Formula & Case & Theory & Remark & Result \\
\hline
gaseous InClBr⁻ & singlet, anion of: bromochloroindium & ωB97X-D3(BJ) & - & zero-point energy correction 0.031 eV \\
gaseous Os(OH)⁺ & quintet, cation of: hydroxoosmium & ωB97X-D3(BJ) & - & zero-point energy correction 0.325 eV \\
gaseous GaH2(OH2)⁻ & singlet, in loosely held pieces, anion of: aquadihydridogallium & ωB97X-D3(BJ) & - & zero-point energy correction 0.905 eV; lowest harmonic vibrational frequency 100 1/cm; highest harmonic vibrational frequency 3720 1/cm \\
gaseous Ru(PF3)4⁻ & doublet, anion of: tetrakis(trifluorophosphine)ruthenium & ωB97X-D3(BJ) & - & zero-point energy correction 1.135 eV \\
gaseous ZnEt(NEt2)⁺ & doublet, cation of: (diethylamido)(ethyl)zinc & ωB97X-D3(BJ) & - & zero-point energy correction 5.519 eV \\
gaseous SiF4(NMe3)⁺ & doublet, in loosely held pieces, cation of: tetrafluoro(trimethylamine)silicon & ωB97X-D3(BJ) & - & zero-point energy correction 3.616 eV \\
gaseous OsCl4⁻ & quartet, anion of: osmium tetrachloride & ωB97X-D3(BJ) & - & zero-point energy correction 0.127 eV; lowest harmonic vibrational frequency 50 1/cm; highest harmonic vibrational frequency 371 1/cm \\
gaseous HfBr3 & name: hafnium tribromide & ωB97X-D3(BJ) & - & zero-point energy correction 0.059 eV \\
gaseous CMe2 & name: dimethylcarbon & ωB97X-D3(BJ) & a ground state's spin is unsure & zero-point energy correction 2.074 eV \\
gaseous V(O)Me⁺ & doublet, cation of: methyloxovanadium & ωB97X-D3(BJ) & - & zero-point energy correction 1.018 eV; lowest harmonic vibrational frequency 51 1/cm; highest harmonic vibrational frequency 3193 1/cm \\
gaseous ZrHCl & name: chlorohydridozirconium & ωB97X-D3(BJ) & - & zero-point energy correction 0.147 eV \\
gaseous SnHBr2 & name: dibromohydridotin & ωB97X-D3(BJ) & - & zero-point energy correction 0.214 eV \\
gaseous CHBr3⁻ & doublet, anion of: tribromomethane & ωB97X-D3(BJ) & - & zero-point energy correction 0.427 eV; lowest harmonic vibrational frequency 38 1/cm; highest harmonic vibrational frequency 3242 1/cm \\
gaseous ClO3⁻ & singlet, anion of: chlorine trioxide & ωB97X-D3(BJ) & - & zero-point energy correction 0.293 eV \\
gaseous SiCl2(NH3)⁺ & doublet, cation of: amminedichlorosilicon & ωB97X-D3(BJ) & - & zero-point energy correction 1.197 eV; lowest harmonic vibrational frequency 138 1/cm; highest harmonic vibrational frequency 3519 1/cm \\
gaseous TiCl(NH2) & name: amidochlorotitanium & ωB97X-D3(BJ) & - & zero-point energy correction 0.682 eV; lowest harmonic vibrational frequency 95 1/cm; highest harmonic vibrational frequency 3637 1/cm \\
gaseous BCl(OEt)⁺ & singlet, cation of: chloro(ethoxo)boron & ωB97X-D3(BJ) & - & zero-point energy correction 2.071 eV \\
gaseous ZnCl(iPr-amd) & name: chloro(N,N'-diisopropylacetamidinato)zinc & ωB97X-D3(BJ) & - & zero-point energy correction 6.720 eV \\
gaseous SeCl(NMe2)⁻ & doublet, in loosely held pieces, anion of: chloro(dimethylamido)selenium & ωB97X-D3(BJ) & - & zero-point energy correction 2.263 eV \\
gaseous MgEt(OH)⁻ & doublet, anion of: ethyl(hydroxo)magnesium & ωB97X-D3(BJ) & - & zero-point energy correction 2.043 eV \\
gaseous InMe2Et & name: ethyldimethylindium & ωB97X-D3(BJ) & - & zero-point energy correction 3.679 eV \\
gaseous GaMe2(NMe3) & name: dimethyl(trimethylamine)gallium & ωB97X-D3(BJ) & - & zero-point energy correction 5.313 eV \\
gaseous InCl(NH2)2⁺ & doublet, cation of: diamidochloroindium & ωB97X-D3(BJ) & - & zero-point energy correction 1.360 eV; lowest harmonic vibrational frequency 99 1/cm; highest harmonic vibrational frequency 3683 1/cm \\
gaseous Zr(SiH3)4⁻ & doublet, anion of: tetrakis(silyl)zirconium & ωB97X-D3(BJ) & - & zero-point energy correction 2.523 eV \\